First-principles data

B5P2AsBi2 [C2] by optB86b-vdW -> formation energy 0.23 eV per atom
NiCu6Zn [P4/mmm] by HSE06 (remark: doubtful: it includes the strain energy of another functional's geometry) -> formation energy 0.00 eV per atom
CsRb2InI6 [R3] by PBEsol+SOC (remark: doubtful: it includes the strain energy of another functional's geometry) -> formation energy -1.24 eV per atom
BaPt5 [P6/mmm] by HSE06 -> formation energy -0.57 eV per atom
Sn4Se7S [R3m] by rev-vdW-DF2 -> formation energy -0.37 eV per atom
Ba3HfZrTiO9 [P3m1] by r²SCAN -> formation energy -3.55 eV per atom
Ba3Sr5Pb16 [Pm] by vdW-DF-C09 (remark: doubtful: it includes the strain energy of another functional's geometry) -> formation energy -0.50 eV per atom
Cu2InSb2 [P-3m1] by PET-OMat-S (machine-learned potential) (remark: doubtful: it relaxed to a cell whose proportions differ from the given one's by over 8%) -> formation energy 0.09 eV per atom
WSnS4 [P-6m2] by HSE06+D3(BJ) -> formation energy -0.54 eV per atom
Cu5SnSb [P4/mmm] by PET-OMat-S (machine-learned potential) -> formation energy 0.10 eV per atom
TaNb3V2C3 [P3m1] by rVV10 (remark: doubtful: it includes the strain energy of another functional's geometry) -> formation energy -0.44 eV per atom
FeGa2S4 [P-42m] by PBEsol (remark: not the ground state) -> formation energy -0.57 eV per atom
Ca2SnTe3 [Immm] by PBEsol -> formation energy -1.17 eV per atom
BaAg2PtAu [I4mm] by MACE-MPA-0 (machine-learned potential) -> formation energy -0.36 eV per atom
LaYO4 [P1] by MACE-MPA-0 (machine-learned potential) -> formation energy -3.02 eV per atom
TaCr2Mn [F-43m] by PBEsol -> formation energy 0.00 eV per atom
Ba3SrTa2O9 [P-3m1] by HSE06 -> formation energy -3.08 eV per atom
CdCo2P2 [I4/mmm] by HSE06 -> formation energy -0.11 eV per atom
In2B3P5 [Imm2] by r²SCAN -> formation energy -0.13 eV per atom
TaN [P6_3/mmc] by SG4 -> formation energy -1.07 eV per atom; vs experiment: TaN (hexagonal): formation enthalpy = -251 kJ/mol (298 K)
CrAu3 [Pm-3m] by PBEsol -> formation energy 0.10 eV per atom
Sc5YN6 [P2/m] by PBEsol -> formation energy -2.02 eV per atom
MgY2GeO6 [R-3] by r²SCAN -> formation energy -3.10 eV per atom
ZnSn4Se5 [I4] by LDA (remark: doubtful: it includes the strain energy of another functional's geometry) -> formation energy -0.40 eV per atom